compound & symmetry & case & functional & E$_{surf}$ [J/m2] \\
\hline
sodium erbium fluoride (NaErF$_{4}$) & I4$_{1}$/amd, tetragonal & (213)-oriented surface & r²SCAN & 0.6 \\
(010)-oriented Y$_{15}$Ag$_{16}$SbSe$_{32}$ surface & P1, triclinic & - & r²SCAN & 0.5 \\